Calculated properties

- Mg2MnNi3 [P63/mmc]: DFT-r2SCAN c13 65.99 GPa, c33 223.5 GPa, c44 48.28 GPa, largest on-site spin moment 3.542 Bohr magnetons, Poisson's ratio (Hill) 0.277, longitudinal acoustic velocity (polycrystalline average) 5.900 km s⁻¹
- CuCdGaS₃ [Cm]: DFT-HSE06 enthalpy of formation -0.73 eV atom⁻¹